First-principles data

substitutional Cu on the Mo site in freestanding 2H-MoS2 monolayer / HSE06 hybrid DFT / favoured charge state q for EF in the middle of the gap: 0.00 e / upper end of the range of stable charges: 1 e / minimum stable defect charge q_min: -1 e
NH2 at an selenium site in freestanding monolayer 2H-WSe2 / r2SCAN+rVV10 / favoured charge state q for EF in the middle of the gap: 1 e
vanadium on W's site in free-standing monolayer WS2 (2H) under 2% biaxial tension / r2SCAN+rVV10 / favoured charge state q for EF in the middle of the gap: -1 e